Simulation summary

## WBiK<sub>5</sub>O<sub>4</sub> in R-3m
G0W0 with spin-orbit coupling results
theoretical band-gap energy: 1.4 eV

## TaO2(OH) in Ima2
r2SCAN+rVV10 results
enthalpy of formation: -2.5 eV per atom

## Cd<sub>2</sub>BaLi<sub>3</sub>P<sub>3</sub> in P6<sub>3</sub>/mmc
the Wannier-Mott model (on r2SCAN's masses and permittivity) results
exciton Bohr radius (Wannier-Mott model): 61.7 Å
excitonic binding energy E<sub>B</sub> from the Mott–Wannier model: 0.012 eV

## ordered K<sub>0.5</sub>Na<sub>0.5</sub>Al<sub>2</sub>Ge in P4/nmm
r2SCAN results
volume per atom: 22 Å³/atom

## RaLiF<sub>3</sub> in P6<sub>3</sub>/mmc
HSE06, of the electrons alone, at long wavelengths results
double refraction: 0.009
refractive index n: 1.570

## ScGeAsS2 in Pmn21
r2SCAN results
theoretical density: 3.82 g/cc
energy relative to competing phases: 39 meV/atom
cohesive energy E<sub>c</sub>: 4.49 eV per atom

## H<sub>3</sub>F<sub>6</sub>N in P1
HSE06 results
theoretical E<sub>g</sub>^dir: 9.29 eV

## Ta<sub>2</sub>BSe<sub>2</sub> in P6<sub>3</sub>/mmc
r2SCAN+D4 results
magnetic moment: 0.0 Bohr magnetons per atom